Computed values

Calculations on Cu₃MgSc₂ (space group P-3m1, trigonal) with DFT-r2SCAN yield a 400–700 nm absorption cross section per volume of a sphere in water in the small-particle limit of 29 μm²/μm³ and a 700–1350 nm absorption cross section per volume of a sphere in water in the small-particle limit of 6.0 μm²/μm³.
Calculations on AsBa₂Sb₂Sc₂ (space group I4/mmm, tetragonal) with r2SCAN+rVV10 yield a 400–700 nm absorption cross section per volume of a sphere in water in the small-particle limit of 13 μm²/μm³ and a 700–1350 nm absorption cross section per volume of a sphere in water in the small-particle limit of 4.9 μm²/μm³.
With DFT-r2SCAN, we obtain for Ca3Au4In (space group R-3m) a 400–700 nm absorption cross section per volume of a sphere in water in the small-particle limit of 26 μm²/μm³ and a 700–1350 nm absorption cross section per volume of a sphere in water in the small-particle limit of 3.9 μm²/μm³.
Calculations on AlIr₂Mo (space group P4/mmm, tetragonal) with DFT-r2SCAN yield a 400–700 nm absorption cross section per volume of a sphere in water in the small-particle limit of 9.3 μm²/μm³ and a 700–1350 nm absorption cross section per volume of a sphere in water in the small-particle limit of 4.5 μm²/μm³.
Calculations on Ca3Hf2TaN6 (space group C2/m) with DFT-r2SCAN yield a 400–700 nm absorption cross section per volume of a sphere in water in the small-particle limit of 3.2 μm²/μm³ and a 700–1350 nm absorption cross section per volume of a sphere in water in the small-particle limit of 21 μm²/μm³.
With DFT-r2SCAN, we obtain for Ag₃Ga₄ (space group C2/m, monoclinic) a 400–700 nm absorption cross section per volume of a sphere in water in the small-particle limit of 8.2 μm²/μm³ and a 700–1350 nm absorption cross section per volume of a sphere in water in the small-particle limit of 2.5 μm²/μm³.
Calculations on In₄Rh₅Sc (space group P4/mmm, tetragonal) with DFT-r2SCAN yield a 400–700 nm absorption cross section per volume of a sphere in water in the small-particle limit of 18 μm²/μm³ and a 700–1350 nm absorption cross section per volume of a sphere in water in the small-particle limit of 6.6 μm²/μm³.
Calculations on CS₃Te₄Y₈ (space group R-3m, rhombohedral) with DFT-r2SCAN yield a 400–700 nm absorption cross section per volume of a sphere in water in the small-particle limit of 20 μm²/μm³ and a 700–1350 nm absorption cross section per volume of a sphere in water in the small-particle limit of 10 μm²/μm³.
With DFT-r2SCAN, we obtain for Ag₆BaIn₁₂ (space group R-3m, rhombohedral) a 400–700 nm absorption cross section per volume of a sphere in water in the small-particle limit of 9.4 μm²/μm³ and a 700–1350 nm absorption cross section per volume of a sphere in water in the small-particle limit of 1.8 μm²/μm³.
With DFT-r2SCAN, we obtain for Y2Co3Si (space group R-3m) a 400–700 nm absorption cross section per volume of a sphere in water in the small-particle limit of 16 μm²/μm³ and a 700–1350 nm absorption cross section per volume of a sphere in water in the small-particle limit of 4.5 μm²/μm³.
With DFT-r2SCAN, we obtain for Ga₂HfMgRh₂ (space group P-3m1, trigonal) a 400–700 nm absorption cross section per volume of a sphere in water in the small-particle limit of 19 μm²/μm³ and a 700–1350 nm absorption cross section per volume of a sphere in water in the small-particle limit of 5.6 μm²/μm³.
With DFT-r2SCAN, we obtain for Ga₃GeLaPd (space group I4mm, tetragonal) a 400–700 nm absorption cross section per volume of a sphere in water in the small-particle limit of 13 μm²/μm³ and a 700–1350 nm absorption cross section per volume of a sphere in water in the small-particle limit of 5.8 μm²/μm³.
With DFT-r2SCAN, we obtain for Fe₇Ni₂ (space group P-3m1, trigonal) a 400–700 nm absorption cross section per volume of a sphere in water in the small-particle limit of 16 μm²/μm³ and a 700–1350 nm absorption cross section per volume of a sphere in water in the small-particle limit of 4.5 μm²/μm³.
With DFT-r2SCAN, we obtain for B₂Pd₂Pt₃ (space group C2/m, monoclinic) a 400–700 nm absorption cross section per volume of a sphere in water in the small-particle limit of 20 μm²/μm³ and a 700–1350 nm absorption cross section per volume of a sphere in water in the small-particle limit of 5.4 μm²/μm³.
Calculations on NiP₂RuSr (space group I-4m2, tetragonal) with DFT-r2SCAN yield a 400–700 nm absorption cross section per volume of a sphere in water in the small-particle limit of 21 μm²/μm³ and a 700–1350 nm absorption cross section per volume of a sphere in water in the small-particle limit of 9.0 μm²/μm³.
With DFT-r2SCAN, we obtain for Ga₂La₂Si (space group C2/m, monoclinic) a 400–700 nm absorption cross section per volume of a sphere in water in the small-particle limit of 16 μm²/μm³ and a 700–1350 nm absorption cross section per volume of a sphere in water in the small-particle limit of 5.9 μm²/μm³.